First-principles data

| crystal | space group | system | functional | formation energy per atom [eV/atom] | measured |
|---|---|---|---|---|---|
| MoZr2CuN4 | P6_3/mmc | - | r²SCAN | -0.93 | - |
| Cu3Ru3Ti4 | P2/m | - | r²SCAN | -0.40 | - |
| InCr2Nb3 | P-1 | - | r²SCAN | 0.02 | - |
| Cu3PdSbSe5 | P212121 | no spin | r2SCAN+rVV10 | -0.26 | - |
| WY3N5 | P2_1/m | - | r²SCAN | -1.54 | - |
| SrGePN3 | P3_121 | - | r²SCAN | -0.77 | - |
| InPd2Sb | Pmn2_1 | - | r²SCAN | -0.50 | - |
| Fe2O3 | P4122 | - | r2SCAN+U | -1.66 | Fe2O3 (R-3c): formation enthalpy = -824.2 kJ/mol |
| Cr8AlCu2GdS16 | P-4m2 | - | r²SCAN | -1.11 | - |
| Mo3GaC2 | P63/mmc | - | r²SCAN | -0.11 | - |
| MoV | Imma | - | r²SCAN | -0.13 | - |
| Th3Sc2Be3O12 | Ia-3d | - | r²SCAN | -3.58 | - |
| SnCd2Cu2Se5 | C2 | NM calculation | r2SCAN+rVV10 | -0.48 | - |
| Cr2CN | P6_3/mmc | - | r²SCAN | -0.27 | - |
| CrSc2S4 | I4_1/amd | - | r²SCAN | -1.75 | - |
| MnLiC | P4/nmm | - | r²SCAN | 0.00 | - |
| BeGe2Sb2 | C2/m | - | r²SCAN | 0.02 | - |
| Zn2Cd2CuNi | P4mm | - | r2SCAN+rVV10 | -0.07 | - |
| Zr3Se7 | C2/m | - | r2SCAN+rVV10 | -1.43 | - |
| ordered FeSn0.5Ge0.5 | P-3m1 | - | r²SCAN | 0.02 | - |
| SnHfMn2O6 | R3 | - | r2SCAN+U+rVV10 | -2.52 | - |
| PdLi25Te13 | Pmmm | - | r²SCAN | -1.13 | - |
| Sc3B4C | C2/m | - | r²SCAN | -0.80 | - |
| TiIr2O7 | P21 | - | r2SCAN+rVV10 | -1.57 | - |